Relaxed structures from a DFT study of SiH2CH3 adsorbed on Si-terminated IrSi(011) (axes b < a < c) precovered with 2.5 CH2CHCH2 per nm²

They can include metastable forms and reference structures, such as a clean host or a free molecule. Learned potentials proposed many of the starting structures, and made any amorphous part.

A slab (C13H25Ir48Si49), relaxed in rev-vdW-DF2 with the first 48 atoms held:
135
Lattice="13.176 0 0 -5.5698 11.9409 0 0 0 25" pbc="T T F"
Si 6.923 2.416 6
Si -0.296 2.818 6
Si 2.237 5.401 6
Si 8.194 5.803 6
Si -2.449 8.386 6
Si 3.507 8.788 6
Si 6.04 11.371 6
Si -1.179 11.774 6
Ir 0.398 0.6 6.788
Ir 4.62 2.107 6.788
Ir 8.888 3.585 6.788
Ir -0.066 5.092 6.788
Ir 4.201 6.571 6.788
Ir 8.423 8.078 6.788
Ir -0.485 9.556 6.788
Ir 3.737 11.063 6.788
Ir 6.696 0.194 7.05
Ir 10.963 1.672 7.05
Ir 2.009 3.179 7.05
Ir 6.277 4.657 7.05
Ir -2.677 6.164 7.05
Ir 1.59 7.643 7.05
Ir 5.812 9.15 7.05
Ir -3.096 10.628 7.05
Si 2.703 0.961 7.837
Si 8.66 1.364 7.837
Si 11.193 3.947 7.837
Si 3.973 4.349 7.837
Si 6.506 6.932 7.837
Si -0.713 7.334 7.837
Si 1.82 9.917 7.837
Si 7.777 10.319 7.837
Si 12.434 0.724 8.916
Si 5.215 1.126 8.916
Si 7.747 3.709 8.916
Si 0.528 4.111 8.916
Si 3.061 6.694 8.916
Si 9.018 7.096 8.916
Si -1.625 9.68 8.916
Si 4.331 10.082 8.916
Ir 10.131 0.415 9.704
Ir 1.222 1.894 9.704
Ir 5.444 3.401 9.704
Ir 9.712 4.879 9.704
Ir 0.758 6.386 9.704
Ir 5.025 7.864 9.704
Ir -3.929 9.371 9.704
Ir 0.339 10.849 9.704
Ir 7.507 1.496 9.887
Ir -1.373 2.966 9.932
Ir 2.822 4.479 9.921
Ir 7.117 5.94 9.88
Ir -1.854 7.476 9.909
Ir 2.416 8.929 9.928
Ir 6.625 10.444 9.916
Ir -2.271 11.902 9.932
Si 3.493 2.271 10.696
Si 9.516 2.634 10.696
Si -1.217 5.276 10.699
Si 4.845 5.614 10.662
Si 7.306 8.23 10.696
Si 2.603 11.24 10.659
Si -4.554 11.597 10.655
Si 0.108 8.623 10.756
Si 0.106 2.028 11.882
Si 6.045 2.389 11.898
Si 8.592 4.998 11.895
Si 1.346 5.413 11.864
Si 3.897 7.972 11.866
Si -3.303 8.369 11.867
Si -0.803 10.94 11.873
Si 5.181 11.404 11.882
Ir 6.78 0.162 12.493
Ir 6.248 4.715 12.468
Ir 5.866 9.158 12.534
Ir 10.967 1.742 12.578
Ir 2.088 3.21 12.567
Ir 3.635 5.723 12.626
Ir -2.583 6.161 12.555
Ir 1.584 7.7 12.557
Ir 3.249 10.189 12.607
Ir 7.473 11.704 12.643
Ir 4.111 1.212 12.657
Ir 8.313 2.748 12.667
Ir -0.579 4.222 12.658
Ir 7.926 7.199 12.678
Ir -3.113 10.644 12.679
Ir -1.028 8.732 12.946
Si 8.975 0.53 13.531
Si 4.392 3.504 13.531
Si 5.63 6.836 13.526
Si 1.815 0.935 13.551
Si 10.264 3.95 13.567
Si -0.334 6.452 13.608
Si 8.108 9.446 13.569
Si 1.022 9.933 13.603
H -1.353 8.373 14.578
Si -2.289 9.884 14.739
C 10.867 1.742 14.821
C 2.151 3.173 14.804
C 1.655 7.669 14.783
C 5.836 9.101 14.777
H 2.658 7.279 14.988
H 5.016 9.783 15.034
H 11.862 1.377 15.103
H 1.45 3.97 15.072
C 9.766 0.759 15.239
C 1.64 1.797 15.235
C 5.533 7.663 15.226
C 7.201 9.619 15.238
C 10.637 3.193 15.274
C 3.585 3.501 15.254
C 0.578 6.68 15.266
C 1.514 9.124 15.268
H -0.664 11.676 15.44
H 0.571 1.839 15.501
H 7.163 10.692 15.502
H 1.039 5.742 15.612
H -3.216 9.069 15.6
H 2.486 9.527 15.602
H 4.618 11.751 15.606
H -1.618 3.645 15.681
H 3.654 4.5 15.716
H 4.536 7.572 15.684
H 6.275 7.27 15.939
C -1.393 11.021 15.941
H 9.087 1.158 16.01
H 3.998 2.758 15.955
H 9.835 3.292 16.022
H 2.189 1.368 16.087
H -0.05 7.069 16.083
H 7.615 9.061 16.092
H 0.795 9.233 16.093
H -2.146 11.655 16.434
H -0.89 10.443 16.73

A slab (C13H25Ir48Si49), relaxed in rev-vdW-DF2 with the first 48 atoms held:
135
Lattice="13.176 0 0 -5.5698 11.9409 0 0 0 25" pbc="T T F"
Si 6.923 2.416 6
Si -0.296 2.818 6
Si 2.237 5.401 6
Si 8.194 5.803 6
Si -2.449 8.386 6
Si 3.507 8.788 6
Si 6.04 11.371 6
Si -1.179 11.774 6
Ir 0.398 0.6 6.788
Ir 4.62 2.107 6.788
Ir 8.888 3.585 6.788
Ir -0.066 5.092 6.788
Ir 4.201 6.571 6.788
Ir 8.423 8.078 6.788
Ir -0.485 9.556 6.788
Ir 3.737 11.063 6.788
Ir 6.696 0.194 7.05
Ir 10.963 1.672 7.05
Ir 2.009 3.179 7.05
Ir 6.277 4.657 7.05
Ir -2.677 6.164 7.05
Ir 1.59 7.643 7.05
Ir 5.812 9.15 7.05
Ir -3.096 10.628 7.05
Si 2.703 0.961 7.837
Si 8.66 1.364 7.837
Si 11.193 3.947 7.837
Si 3.973 4.349 7.837
Si 6.506 6.932 7.837
Si -0.713 7.334 7.837
Si 1.82 9.917 7.837
Si 7.777 10.319 7.837
Si 12.434 0.724 8.916
Si 5.215 1.126 8.916
Si 7.747 3.709 8.916
Si 0.528 4.111 8.916
Si 3.061 6.694 8.916
Si 9.018 7.096 8.916
Si -1.625 9.68 8.916
Si 4.331 10.082 8.916
Ir 10.131 0.415 9.704
Ir 1.222 1.894 9.704
Ir 5.444 3.401 9.704
Ir 9.712 4.879 9.704
Ir 0.758 6.386 9.704
Ir 5.025 7.864 9.704
Ir -3.929 9.371 9.704
Ir 0.339 10.849 9.704
Ir 7.526 1.524 9.943
Ir -1.361 2.968 9.878
Ir 2.822 4.481 9.922
Ir 7.115 5.935 9.878
Ir -1.852 7.473 9.906
Ir 2.416 8.933 9.932
Ir 6.624 10.437 9.912
Ir -2.272 11.897 9.931
Si 3.483 2.269 10.692
Si 9.544 2.642 10.677
Si -1.199 5.255 10.703
Si 4.843 5.619 10.664
Si 7.307 8.225 10.693
Si 2.613 11.23 10.67
Si -4.555 11.595 10.65
Si 0.106 8.619 10.761
Si 0.1 2.018 11.886
Si 5.998 2.364 11.881
Si 8.575 4.955 11.914
Si 1.335 5.414 11.871
Si 3.893 7.973 11.872
Si -3.308 8.361 11.867
Si -0.822 10.927 11.87
Si 5.189 11.378 11.88
Ir 10.93 1.758 12.437
Ir 6.764 0.129 12.467
Ir 6.222 4.701 12.465
Ir -2.587 6.142 12.513
Ir 5.869 9.146 12.536
Ir 2.079 3.206 12.565
Ir 3.62 5.721 12.626
Ir 1.58 7.708 12.564
Ir 3.258 10.199 12.643
Ir 7.457 11.695 12.631
Ir 4.089 1.196 12.654
Ir 8.232 2.662 12.673
Ir -0.575 4.211 12.696
Ir 7.925 7.176 12.667
Ir -3.124 10.638 12.683
Ir -1.042 8.721 12.946
Si 9.048 0.521 13.539
Si 4.369 3.498 13.534
Si 10.332 3.871 13.522
Si 5.629 6.826 13.527
Si 1.792 0.929 13.551
Si -0.339 6.451 13.61
Si 8.105 9.429 13.566
Si 1.01 9.928 13.609
H -1.372 8.383 14.586
Si -2.288 9.896 14.743
C 2.127 3.167 14.802
C 1.638 7.673 14.794
C 5.842 9.099 14.781
C 8.513 2.686 14.912
H 2.641 7.283 14.999
H 5.04 9.805 15.038
H 7.479 2.974 15.146
H 1.453 3.989 15.063
C 1.563 1.809 15.22
C 5.511 7.666 15.223
C 7.217 9.588 15.243
C 8.848 1.25 15.302
C 3.568 3.45 15.261
C 9.543 3.74 15.251
C 0.56 6.685 15.273
C 1.494 9.127 15.28
H 0.476 1.873 15.399
H -0.642 11.687 15.393
H 9.079 4.714 15.477
H 7.195 10.656 15.526
H 1.018 5.747 15.624
H -3.209 9.103 15.629
H 2.465 9.531 15.617
H 4.501 7.588 15.654
H 8 0.759 15.805
H 3.655 4.426 15.769
H 9.751 1.169 15.925
H 3.97 2.668 15.925
C -1.379 11.056 15.914
H 6.228 7.267 15.959
H 2.044 1.378 16.111
H 10.234 3.46 16.061
H -0.074 7.077 16.084
H 7.63 9.006 16.082
H 0.771 9.234 16.102
H -2.127 11.715 16.382
H -0.883 10.497 16.722

A slab (C12H20Ir48Si48), relaxed in rev-vdW-DF2 with the first 48 atoms held:
128
Lattice="13.176 0 0 -5.5698 11.9409 0 0 0 25" pbc="T T F"
Si 6.923 2.416 6
Si -0.296 2.818 6
Si 2.237 5.401 6
Si 8.194 5.803 6
Si -2.449 8.386 6
Si 3.507 8.788 6
Si 6.04 11.371 6
Si -1.179 11.774 6
Ir 0.398 0.6 6.788
Ir 4.62 2.107 6.788
Ir 8.888 3.585 6.788
Ir -0.066 5.092 6.788
Ir 4.201 6.571 6.788
Ir 8.423 8.078 6.788
Ir -0.485 9.556 6.788
Ir 3.737 11.063 6.788
Ir 6.696 0.194 7.05
Ir 10.963 1.672 7.05
Ir 2.009 3.179 7.05
Ir 6.277 4.657 7.05
Ir -2.677 6.164 7.05
Ir 1.59 7.643 7.05
Ir 5.812 9.15 7.05
Ir -3.096 10.628 7.05
Si 2.703 0.961 7.837
Si 8.66 1.364 7.837
Si 11.193 3.947 7.837
Si 3.973 4.349 7.837
Si 6.506 6.932 7.837
Si -0.713 7.334 7.837
Si 1.82 9.917 7.837
Si 7.777 10.319 7.837
Si 12.434 0.724 8.916
Si 5.215 1.126 8.916
Si 7.747 3.709 8.916
Si 0.528 4.111 8.916
Si 3.061 6.694 8.916
Si 9.018 7.096 8.916
Si -1.625 9.68 8.916
Si 4.331 10.082 8.916
Ir 10.131 0.415 9.704
Ir 1.222 1.894 9.704
Ir 5.444 3.401 9.704
Ir 9.712 4.879 9.704
Ir 0.758 6.386 9.704
Ir 5.025 7.864 9.704
Ir -3.929 9.371 9.704
Ir 0.339 10.849 9.704
Ir 7.505 1.494 9.884
Ir -1.376 2.96 9.925
Ir 2.822 4.482 9.925
Ir 7.113 5.941 9.884
Ir -1.868 7.465 9.884
Ir 2.427 8.93 9.925
Ir 6.626 10.452 9.925
Ir -2.26 11.911 9.884
Si 3.49 2.269 10.701
Si 9.512 2.629 10.701
Si -1.198 5.267 10.672
Si 4.838 5.618 10.672
Si 7.293 8.239 10.701
Si 0.139 8.6 10.701
Si 2.605 11.238 10.672
Si -4.535 11.589 10.672
Si 0.105 2.023 11.889
Si 6.035 2.401 11.897
Si 8.557 4.991 11.897
Si 1.347 5.428 11.889
Si 3.908 7.993 11.889
Si -3.338 8.372 11.897
Si -0.816 10.962 11.897
Si 5.15 11.398 11.889
Ir 6.775 0.177 12.487
Ir 6.229 4.722 12.487
Ir -2.598 6.148 12.487
Ir -3.144 10.692 12.485
Ir 10.957 1.745 12.576
Ir 2.078 3.204 12.577
Ir -0.581 4.226 12.642
Ir 3.634 5.737 12.642
Ir 1.584 7.715 12.577
Ir 5.881 9.175 12.576
Ir 3.222 10.196 12.642
Ir 7.437 11.708 12.642
Ir 4.107 1.223 12.67
Ir 8.304 2.746 12.671
Ir 7.91 7.194 12.67
Ir -1.069 8.717 12.67
Si 4.377 3.508 13.55
Si 10.261 3.957 13.55
Si 8.18 9.479 13.549
Si 0.888 9.927 13.55
Si 8.966 0.531 13.551
Si 1.819 0.886 13.55
Si -0.407 6.502 13.551
Si 5.623 6.857 13.551
C 10.873 1.763 14.818
C 2.131 3.135 14.819
C 1.5 7.734 14.818
C 5.934 9.106 14.819
H 11.873 1.405 15.094
H 1.383 3.888 15.095
H 2.499 7.375 15.094
H 5.188 9.86 15.095
C 9.777 0.781 15.248
C 1.705 1.726 15.249
C 0.404 6.752 15.249
C 5.507 7.697 15.249
C 10.645 3.217 15.263
C 3.545 3.542 15.263
C 1.272 9.187 15.263
C 7.349 9.512 15.262
H 0.667 1.709 15.617
H 0.83 5.804 15.615
H 4.468 7.683 15.614
H 4.633 11.773 15.615
H -1.61 3.672 15.663
H 3.569 4.569 15.665
H 2.193 9.643 15.663
H 7.374 10.538 15.666
H 9.106 1.181 16.024
H 2.354 1.286 16.023
H 3.979 2.859 16.011
H 9.844 3.321 16.012
H -0.268 7.152 16.024
H 6.153 7.257 16.025
H 7.783 8.828 16.01
H 0.471 9.292 16.012
